r2SCAN linear response run on infinite-layer LaNiO2 finished: spin-wave bandwidth (linear response) = 223 meV, θ_CW (linear response) = -341 K, magnon velocity v_m calculated by the linear-response method = 82.8 km s⁻¹
DFT (r2SCAN) run on Co2CrO6 [P-31m] finished: D_calc = 4.77 g/cm³, crystal binding energy relative to isolated atoms = 4.63 eV/atom, N(E_F) = 0.576 per eV per atom
DFT (r2SCAN) run on LiIrSn4 [I4/mcm] finished: magnetic moment per atom = 0.00 Bohr magnetons per atom
DFT (r2SCAN) run on CeCdV2O8 [I-4m2, tetragonal] finished: D_calc = 4.95 g/cm³, decomposition energy (negative if stable) = -12 meV/atom, crystal binding energy relative to isolated atoms = 5.76 eV/atom
PBE against the same mixture run on Th5Si3N [P63/mcm, hexagonal], compare: mixture finished: E(compound) − E(competing-phase mixture) in DFT-PBE = 40 meV/atom
r2SCAN+rVV10 run on VOsSb [F-43m, cubic] finished: K_0 = 197 GPa
DFT (r2SCAN) run on LaCuBi2 [P4/nmm, tetragonal] finished: average volume per atom = 26.9 Å³ per atom
r2SCAN+U+rVV10 run on TiICl2 [C2/m, monoclinic] (remark: the magnetic order is undecided) finished: magnetic moment per atom = 0.25 Bohr magnetons per atom